Calculated properties

β-Si$_{3}$N$_{4}$(10$\bar{1}$0) (4.5 NH$_{2}$/nm², 4.5 NH/nm²), S atom (in SH; bonded to H, and to Si of the surface; donating an H bond to N) of the adsorbed product of the step NH2* + H2S → SH* + NH3, adsorbed at a surface density of 0.76 × 10¹⁴ per cm²; r²SCAN ΔSCF on r²SCAN+rVV10 geometries (remark: its lab check passed, but had no case like this; the product may have lower forms); S 2p3/2 core-level binding energy (CLBE, from the surface's pre-adsorption vacuum level, aligned to one measured peak): 166.06 eV